Calculated properties

amorphous In-Zn-O with In:Zn = 5:1, In atom (bonded to 6 O; 3.71 Å from the defect) at an O vacancy with one H 2.8 Å away (charge -1; as H on metal; the missing O was bonded to 2 In and 1 Zn; the metals nearest to the vacant site are In at 1.8 Å, Zn at 1.9 Å, In at 2.5 Å, Zn at 2.7 Å and In at 3.6 Å) / LAK on r²SCAN geometries (remark: such values missed their lab check, which had only other elements; a learned potential made the glass; it may ionize in a larger cell; metals trap two of the electrons, and in HSE06 such forms are almost never as stable as charge +1) / quadrupole coupling C_Q of ¹¹⁵In -225 MHz
alpha-GaN, Cd–Zn defect pair (Cd_{Ga}–Zn_{Ga}), charge -1, spin 1/2, about C1 symmetry, nucleus: Ga with 4 N at 1.91 to 1.95 Å, 1.91 Å from the atom with the most spin / DD-PBE0 on HSE06 geometries / quadrupole coupling eQVzz/h of ⁶⁹Ga -7.48 MHz / net spin on the atom (in its Voronoi cell) -0.004 electrons
gas-phase ligand exchange (hfac)Ir(CO)2 + CH3OH → Ir(CH3O)(CO)2 + hfacH, Hhfac: hexafluoroacetylacetone (enol), hfac: hexafluoroacetylacetonate / r²SCAN-D4//ωB97X-D3(BJ) (remark: the same calculation in ωB97M-V missed its lab check on transition metals' reaction enthalpies) / reaction enthalpy at 298 K 135.5 kJ/mol
the reaction Mo((CH3)3CN)2(N(CH3)2)2* → Mo((CH3)3CN)(N(CH3)2)2* + (CH3)3CN* on Mo(110) precovered with 5.7 CH3 per nm², 1.75 nm² cell / rev-vdW-DF2 (remark: getting through the layer probably has a higher barrier) / Mo-N distance in the transition state (breaking bond) 3.43 Å / magnitude of the transition state's imaginary frequency (rigid slab) 97 cm-1 / net Bader charge on the adsorbate in the transition state -1.38 e / zero-point correction to the forward barrier 0.11 eV
ZrB2 (P6/mmm), migration of the vanadium interstitial / optB86b-vdW on r²SCAN geometries (remark: not checked against measurements) / migration barrier (within the (001) plane) 0.96 eV / migration barrier (in all three dimensions) 1.03 eV
reaction Ni(CH2CHCH2)2* → Ni(CH2CHCH2)(CH2CHCH)* + H* on Ni-terminated δ-Ni2Si(100) (axes b < a < c) precovered with 7.6 H per nm², slab area 1.05 × 10⁻¹⁴ cm² per cell / rev-vdW-DF2 (remark: this method missed its lab check on clean surfaces' barriers; the layer rearranges into a higher form than its reference, and a lower one may exist; it binds differently on the clean surface) / energy of the transition state less that on the clean surface, both relative to the gas 0.77 eV
the gas-phase protolysis CuCl + HBr → CuBr + HCl / CCSD(T)//ωB97X-D3(BJ) (remark: the same calculation in ωB97M-V missed its lab check on transition metals' reaction enthalpies) / reaction enthalpy at 298 K -23.3 kJ/mol
β-Si3N4(0001) with 6.0 NH2 and 6.0 NH per nm², band of the antisymmetric N-H stretch of NH2 bonded to Si (one mode per cell) at the reacting site before the step N-H* + N-HfCl3* → (N)2HfCl2* + HCl (earlier: HfCl4 binds at N-H and loses Cl as HCl), 1.5 nm² cell / PBEsol (remark: such values missed their lab check in r2SCAN+rVV10) / harmonic wavenumber 3547 cm-1
aqueous conversion of [Fe(NO3)2(H2O)3] (pentagonal bipyramidal, quintet, ligand bound by 4 O) to [Fe(NO3)2(H2O)2] (octahedral, quintet, ligand bound by 4 O), balanced by liquid water; ligand, in any protonation state: nitrate / PBE0-D3(BJ)/SMD//B3LYP-D4 with no outer waters (remark: not checked against measurements) / standard Gibbs energy change at 25 °C 14.6 kJ/mol
2H-MoS2 (P63/mmc), Re–H defect pair (Re_{Mo}–H_{i}), 2H polytype, at the measured lattice, charge 0, atom: Re with 6 S at 2.33 to 2.87 Å, part of the defect / r²SCAN / Bader charge of Re (ground state) 0.82 e
V_Si near the interface of Hf0.5Zr0.5O2 over SiO2 on Si(001), SiO2 on the upper Si(001) face, interface 1, 1.7 Å into the Si, site with 4 Si bonds, EF = E_VBM(Si), μ from Si / HISS (remark: one site in one model; a nearby site is lower; a lower state of another sort isn't counted; the defect moves or rebonds away from this site; includes a wider rearrangement of the stack; not checked against measurements) / formation energy (charge +1) 3.22 eV
TiAl3 (I4/mmm), Br migration by the interstitial mechanism, at rest Br takes a site of Al and pushes that atom out, at the highest saddle for diffusion within the (001) plane, Br next to 3 Al and 2 Ti, host Al displaced off the lattice sites / r²SCAN (remark: rough, from a coarse k-mesh) / relaxation volume 33.4 Å³